PBE+D3(BJ) gives ordered MoSe0.5Te1.5 (P3m1) (-0.75% (0001) biaxial strain) a hole eff. mass (directional harmonic avg.) of 2.206 m₀, an E_strain of 1.508 meV/atom and an average in-plane stress (tensile positive) of -1.327 GPa.
GLLB-SC predicts that SnHf3S8 (P-3m1) has a hole eff. mass (directional harmonic avg.) of 0.811 m₀.